Calculated properties

| Crystal | Space group | Method | Percentage lattice strain Δa/a at 1% volume dilatation | Percentage b-axis strain at 1% volumetric strain | Percentage change in lattice constant c for a volume change of 1% |
|---|---|---|---|---|---|
| FeNi5 | Cmmm | r2SCAN | 0.33 | 0.32 | 0.34 |